Computed values

α-cristobalite SiO2(101) surface with 4.9 single silanol groups per nm², band of the Si-O stretch of O bonded to Hf and Si (mixed with the Hf-O stretch of O bonded to Hf and Si; one mode per cell) at the reacting site before the step O-HfBr3* + H2S → O-HfBr2(SH)* + HBr (earlier: HfBr4 binds at O-H and loses Br as HBr), in-plane cell area of 1.6 nm² | HSE06-D3(BJ) (remark: such values missed their lab check in r2SCAN+rVV10) | harmonic wavenumber 1034 cm-1